Crystal	Symmetry	System	Functional	Formation energy [eV atom⁻¹]	experimental value
ZrCu₂Si₂	I4/mmm	-	r2SCAN+rVV10	-0.52	-
TiRuO₄	P4̄2₁m	-	r2SCAN+U	-2.26	-
NaCr₂O₄	Imma	-	r2SCAN+U	-2.13	-
PbSeO₃	Pnma	-	DFT-PBE	-1.02	PbSeO3 (monoclinic, P21/m): formation enthalpy = -537.6 kJ/mol (298 K)
Li₃(TeO₃)(OH)	P3̄m1	-	r2SCAN+rVV10	-1.73	-
Rb₂NaCrCl₆	Fm3̄m	-	r2SCAN+U	-1.93	-
Ti₃Mn₂Sb₃O	P6₃/mcm	-	DFT-r2SCAN	-0.78	-
MoCoB	Pnma	-	DFT-PBE	-0.45	-
Lu3RhAl5	P-62m	-	DFT-r2SCAN	-0.70	-
Be₄OI₆	R3	-	r2SCAN+rVV10	-0.94	-
TaW₄C₅	R3̄m	no spin	DFT-r2SCAN	-0.17	-
Heusler ScNi₂Al	-	-	DFT-PBE	-0.63	-
ScIrZn₂	Fm3̄m	-	DFT-r2SCAN	-0.53	-
BaVO₂N	Cmc2₁	-	DFT-PBE	-2.20	-
NaLi₅(CO₃)₃	P1	-	DFT-HSE06	-1.93	-
OsAsTe	P2₁/c	-	DFT-r2SCAN	-0.27	-
Sr₂Hg₄TlSn	P4/mmm	-	DFT-r2SCAN	-0.43	-
La₈Ni₈I₃	P6̄m2	-	DFT-r2SCAN	-0.63	-
Ba3CdZr4O12	R3	-	DFT-r2SCAN	-3.34	-
Cu₂ZnO₃	I4̄m2	-	DFT-r2SCAN	-1.01	-
anhydrous carnotite (KUVO₆)	-	-	DFT-r2SCAN	-2.92	-
MgBe₂N₂	P3̄m1	-	DFT-PBE	-1.03	-
MoMn₂Co₃As₃	Imm2	-	DFT-r2SCAN	-0.25	-
Li₂BaF₄	I4̄2d	-	DFT-r2SCAN	-3.51	-
CuCr₂S₄	P2/m	-	DFT-PBE	-0.55	-
RbMo3Te3	P63/m	-	DFT-r2SCAN	-0.60	-
CrFe₂Ge₃	Cmmm	-	DFT-r2SCAN	0.00	-
Eu₃Bi₂S₆	C2/m	-	r2SCAN+rVV10	-1.54	-
CuNi3O4	Pm-3m	-	r2SCAN+U	-1.09	-
Ti₂NiAl₅Si₂	I4/mmm	no spin	DFT-r2SCAN	-0.45	-
xenotime-type LuAsO₄	-	-	DFT-r2SCAN	-2.56	-
U₂FeSb₄	P4̄m2	-	DFT-PBE	-0.27	-